- Ba2FeBiO6 (110) surface (Fm-3m, cubic), 8.7 Å film: r²SCAN+rVV10 (remark: not the ground state) largest local magnetic moment (spin contribution) 3.970 μ_B
- Cd2SnSiO6 (R3, rhombohedral), aluminum on the tin site, 1 in 4: DD-RSH-CAM total magnetization of the cell 1 μ_B, largest local magnetic moment (spin contribution) 0.205 μ_B
- Mg3CdTe4 (Pm-3m): DFT-r2SCAN mean atomic volume 26.8 A^3/atom
- ordered Ta0.75Nb0.25Au2 (Immm, orthorhombic): DFT-r2SCAN Ta–neighbour distance averaged over the 14 closest atoms 2.977 angstrom
- Ti2NbSb (P4/mmm, tetragonal): TM density of electronic states g(E) within roughly 0.2 eV on either side of the Fermi level 0.799 states/eV per atom, average vF 3.118 10⁵ m/s
- Mg2Si3O8 (110) surface (C2/m, monoclinic), 4.7 Å film: HISS E_vac − E_CBM 2.77 eV
- Ir2YO6 (P-31m): DFT-PBEsol mean atomic volume 12.3 A^3/atom
- NbVMo2 (Fm-3m), (110) surface, 4.4 Å film: DFT-PBEsol calculated energy band gap 0.00 eV